Simulation summary

According to r2SCAN+rVV10 on rescaled rev-vdW-DF2 geometries, Si-terminated NbSi2(10-12) with subsurface interstitial P (1.0 P atoms/nm², most stable site 2.15 to 4.3 Å deep) (remark: the same calculation in rev-vdW-DF2 missed its lab check on pure metals; metastable, as a structure with a displaced host atom lies over 1 eV lower) has an absorption energy (P taken from gaseous PH3 minus 3/2 H2, negative if exothermic) of 2.42 eV and an energy relative to P on the surface of 3.84 eV.
At the rev-vdW-DF2 level, subsurface interstitial N under the Si/Ti-terminated C54-TiSi2(131) surface (axes a < b < c, 1.4 N atoms/nm², most stable site 2.15 to 4.3 Å deep) (remark: this method missed its lab check on pure metals) shows an absorption energy (N taken from gaseous NH3 minus 3/2 H2, negative if exothermic) of 1.13 eV and an energy relative to N on the surface of 1.92 eV.
According to rev-vdW-DF2, subsurface P interstitial in TiN(100) (1.4 P atoms/nm², most stable site 2.15 to 4.3 Å deep) (remark: this method missed its lab check on pure metals; metastable, as a structure with a displaced host atom lies over 1 eV lower) has an absorption energy (P taken from gaseous PH3 minus 3/2 H2, negative if exothermic) of 8.65 eV and an energy relative to P on the surface of 8.89 eV.
According to rev-vdW-DF2, subsurface interstitial O under the Al/Rh-terminated RhAl(110) surface (1.3 O atoms/nm², most stable site up to 2.15 Å deep) (remark: this method missed its lab check on pure metals) has an absorption energy (O taken from gaseous H2O minus H2, negative if exothermic) of 2.64 eV and an energy relative to O on the surface of 3.26 eV.
At the RPBE on rescaled rev-vdW-DF2 geometries level, subsurface F interstitial at the Al-terminated θ-CuAl2(001) surface (1.4 F atoms/nm², most stable site up to 2.15 Å deep) (remark: the same calculation in rev-vdW-DF2 missed its lab check on pure metals) shows an absorption energy (F taken from gaseous HF minus ½ H2, negative if exothermic) of 0.17 eV.
According to RPBE on rescaled rev-vdW-DF2 geometries, Si-terminated TaSi2(10-12) with subsurface interstitial P (1.0 P atoms/nm², most stable site 2.15 to 4.3 Å deep) (remark: the same calculation in rev-vdW-DF2 missed its lab check on pure metals; metastable, as a structure with a displaced host atom lies over 1 eV lower) has an absorption energy (P taken from gaseous PH3 minus 3/2 H2, negative if exothermic) of 4.02 eV and an energy relative to P on the surface of 5.11 eV.